Calculated properties

r²SCAN+rVV10 run on (110) face of germanium capped with chlorine atoms, reaction PH3(g) + Cl* → PH2* + HCl(g) (exchange with a surface group; the two bonds swap partners) at a surface Ge atom, 1.36 nm² surface cell (remark: includes the strain of a crowded layer) finished: length of the new P-Ge bond in the product = 2.34 Å